Computed values

Calculations on Mg1 N1 Sc1 Zr2 [P4/mmm] with r2SCAN meta-GGA yield a wavelength (dip in reflectance) of 620 nm and a reflectance (dip in reflectance) of 46 %.

With r2SCAN meta-GGA, we obtain for Ag1 Ge1 Sr1 [P-6m2] a wavelength (dip in reflectance) of 550 nm and a reflectance (dip in reflectance) of 43 %.

With r2SCAN meta-GGA, we obtain for Ba1 Ga4 Pd1 Pt2 [R-3m] a wavelength (dip in reflectance) of 420 nm and a reflectance (dip in reflectance) of 33 %.

With r2SCAN meta-GGA, we obtain for V2Mo [C2/m] a wavelength (dip in reflectance) of 410 nm and a reflectance (dip in reflectance) of 54 %.